| Compound | System | Functional | Remark | Highest filled level relative to the wurtzite phase's (aligned at the anions) [eV] | Lowest empty level relative to the wurtzite phase's (aligned at the anions) [eV] |
|---|---|---|---|---|---|
| layered hexagonal (held flat) GaN with La on 33.3% of the cation sites | stress-free, one quasi-random Ga32La16N48 cell | HSE06 on r2SCAN+rVV10 geometries | not checked against measurements | 0.21 | -0.07 |
| rs-AlN with 12.5 cation% Mg and 12.5 cation% Sn | zero pressure, one Al36Mg6Sn6N48 SQS | HSE06 on r2SCAN+rVV10 geometries | not checked against measurements | -0.17 | 1.38 |
| cubic (zinc blende) AlN with 4.17% cation substitution by Ca and 4.17% anion substitution by O | zero pressure, one Al46Ca2N46O2 SQS | HSE06 on r2SCAN+rVV10 geometries | not checked against measurements | 0.16 | -0.95 |
| layered hexagonal phase of AlN with an ytterbium cation fraction of 33.3%, constrained to stay flat | zero pressure, one Al32Yb16N48 SQS | HSE06 on r2SCAN+rVV10 geometries | not checked against measurements; 4f levels left out | 1.20 | -0.35 |
| zinc-blende-type Al0.67Sc0.33N alloyed with Ga at a cation fraction of 50% | zero pressure, one Ga24Sc16Al8N48 SQS | HSE06 on r2SCAN+rVV10 geometries | not checked against measurements | -0.19 | -0.14 |
| layered hexagonal phase of Al0.67Sc0.33N with a lutetium cation fraction of 8.33%, constrained to stay flat | zero pressure, one Al28Sc16Lu4N48 SQS | HSE06 on r2SCAN+rVV10 geometries | not checked against measurements | 1.30 | -0.75 |
| AlN with dual cation substitution by Ca (12.5%) and Si (12.5%) in the layered-hexagonal (h-BN-type) phase, layers held planar | zero pressure, one Al36Ca6Si6N48 SQS | HSE06 on r2SCAN+rVV10 geometries | not checked against measurements | 0.37 | 0.20 |
| cubic (zinc blende) AlN with 4.17% cation substitution by Be and 4.17% anion substitution by O | zero pressure, one Al46Be2N46O2 SQS | HSE06 on r2SCAN+rVV10 geometries | not checked against measurements | -0.15 | -1.26 |
| Mg-substituted ZnO (layered hexagonal, no buckling allowed, 50 cation% Mg in total, packed plane by plane into adjoining basal planes) | no applied stress or strain, modeled with a Zn24Mg24O48 cell | HSE06 on r2SCAN+rVV10 geometries | not checked against measurements | -0.10 | 0.20 |
| cubic rocksalt (B1) Al0.75Sc0.25N with 2.08% lanthanum substitution on the cation sublattice | zero pressure, one Al35Sc12LaN48 SQS | HSE06 on r2SCAN+rVV10 geometries | not checked against measurements | 1.26 | -0.69 |
| rs-AlN with 8.33 cation% Ca and 8.33 cation% Ge | zero pressure, one Al40Ca4Ge4N48 SQS | HSE06 on r2SCAN+rVV10 geometries | not checked against measurements | 0.15 | 0.34 |
| rs-GaN with 12.5 cation% Ca and 12.5 cation% Hf | zero pressure, one Ga36Ca6Hf6N48 SQS | HSE06 on r2SCAN+rVV10 geometries | not checked against measurements | -0.35 | 0.16 |
| zb-AlN:Zn,W with Zn on 6.25% and W on 2.08% of cation sites | zero pressure, one Al44Zn3WN48 SQS | HSE06 on r2SCAN+rVV10 geometries | not checked against measurements | 0.01 | 0.29 |
| rock salt Al0.75Sc0.25N with Zr on 6.25% of the cation sites and compensating vacancies on 2.08% of the cation sites | stress-free, one quasi-random Al32Sc12Zr3N48 cell | HSE06 on r2SCAN+rVV10 geometries | not checked against measurements | 0.34 | -1.12 |
| zb-AlN:Sr,Sn with Sr on 4.17% and Sn on 4.17% of cation sites | zero pressure, one Al44Sr2Sn2N48 SQS | HSE06 on r2SCAN+rVV10 geometries | not checked against measurements | 0.67 | -0.50 |
| Al0.75Sc0.25N in the flat-layer P6_3/mmc-type hexagonal structure (planarity imposed), cation sites 12.5% occupied by Zr and 4.17% vacant for charge neutrality | zero pressure, one Al28Sc12Zr6N48 SQS | HSE06 on r2SCAN+rVV10 geometries | not checked against measurements | 0.59 | -0.26 |
| zinc blende GaN doped with Ge on 6.25% of cation sites, charge-compensated by cation vacancies on 2.08% of cation sites | zero pressure, one Ga44Ge3N48 SQS | HSE06 on r2SCAN+rVV10 geometries | not checked against measurements | -0.15 | -0.18 |
| zinc-blende-type Al0.75Sc0.25N alloyed with Y at a cation fraction of 2.08% | zero pressure, one Al35Sc12YN48 SQS | HSE06 on r2SCAN+rVV10 geometries | not checked against measurements | 0.01 | -0.75 |
| AlN with dual cation substitution by Zn (16.7%) and Si (16.7%) in the layered-hexagonal (h-BN-type) phase, layers held planar | zero pressure, one Al32Zn8Si8N48 SQS | HSE06 on r2SCAN+rVV10 geometries | not checked against measurements | 0.67 | 0.22 |
| zinc-blende-type Al0.67Sc0.33N alloyed with In at a cation fraction of 12.5% | zero pressure, one Al26Sc16In6N48 SQS | HSE06 on r2SCAN+rVV10 geometries | not checked against measurements | -0.17 | -0.33 |
| layered hexagonal phase of AlN with a chromium cation fraction of 41.7%, constrained to stay flat | zero pressure, one Al28Cr20N48 SQS | HSE06 on r2SCAN+rVV10 geometries | not checked against measurements; an electronic state is unsure | -0.55 | 0.04 |
| rs-AlN with 4.17 cation% Mg and 4.17 cation% Sn | zero pressure, one Al44Mg2Sn2N48 SQS | HSE06 on r2SCAN+rVV10 geometries | not checked against measurements | 0.71 | 0.99 |
| La-substituted AlN (layered hexagonal, no buckling allowed, 8.33 cation% La in total, packed plane by plane into adjoining basal planes) | no applied stress or strain, modeled with an Al44La4N48 cell | HSE06 on r2SCAN+rVV10 geometries | not checked against measurements | 0.73 | 0.37 |
| layered hexagonal (held flat) Al0.67Sc0.33N with Gd on 8.33% of the cation sites | stress-free, one quasi-random Al28Sc16Gd4N48 cell | HSE06 on r2SCAN+rVV10 geometries | not checked against measurements; 4f levels left out | 1.17 | -0.80 |
| zinc-blende-type GaN alloyed with Sc at a cation fraction of 16.7% | zero pressure, one Ga40Sc8N48 SQS | HSE06 on r2SCAN+rVV10 geometries | not checked against measurements | -0.13 | -0.06 |
| cubic (B1) Al0.67Sc0.33N with 6.25% Zn on the cation sublattice and 2.08% compensating vacancies on the N sublattice | zero pressure, one Al29Sc16Zn3N47 SQS | HSE06 on r2SCAN+rVV10 geometries | not checked against measurements | 0.90 | 0.24 |
| layered hexagonal (held flat) AlN with Nd on 25% of the cation sites | stress-free, one quasi-random Al36Nd12N48 cell | HSE06 on r2SCAN+rVV10 geometries | not checked against measurements; 4f levels left out | 0.73 | -0.34 |
| layered hexagonal (held flat) AlN with B on 2.08% of the cation sites | stress-free, one quasi-random Al47BN48 cell | HSE06 on r2SCAN+rVV10 geometries | not checked against measurements | 1.27 | 0.15 |
| cubic rocksalt (B1) AlN with 16.7% scandium substitution on the cation sublattice | zero pressure, one Al40Sc8N48 SQS | HSE06 on r2SCAN+rVV10 geometries | not checked against measurements | 1.07 | -0.64 |
| layered hexagonal phase of GaN with a lutetium cation fraction of 41.7%, constrained to stay flat | zero pressure, one Ga28Lu20N48 SQS | HSE06 on r2SCAN+rVV10 geometries | not checked against measurements | 0.88 | -0.05 |
| layered hexagonal (held flat) GaN with Sc on 16.7% of the cation sites | stress-free, one quasi-random Ga40Sc8N48 cell | HSE06 on r2SCAN+rVV10 geometries | not checked against measurements | 0.76 | -0.04 |